Computed values

Formula; Symmetry; Case; Theory; Theoretical minimum direct band gap [eV]
Mo4SSeTe6; Pm; -1% uniaxial strain along [010]; HSE06@PBE; 1.182
Hf2TiS3Se3; -; sheet, on the lattice of Hf2ZrS3Se3; LDA; 0.280